Formula & Functional & Remark & Calculated Tauc gap energy E$_T$ [eV] & Refractive index n at λ = 633 nm \\
\hline
amorphous ZrAlO$_x$N$_y$ (Zr:Al = 87:13, O:N = 86:14) & r²SCAN with HSE06's shift & a learned potential made the glass & 3.91 & 2.288 \\
amorphous Al40Mg38Hf22 oxide & r²SCAN with HSE06's shift & a learned potential made the glass & 5.57 & 1.785 \\
amorphous AlYSiBO$_x$N$_y$ (Al:Y:Si:B = 47:26:14:13, O:N = 68:32) & r²SCAN with HSE06's shift & a learned potential made the glass & 4.63 & 1.878 \\
amorphous Hf$_{0.75}$Mg$_{0.25}$O$_{1.75}$ & r²SCAN with HSE06's shift & a learned potential made the glass & 5.58 & 2.024 \\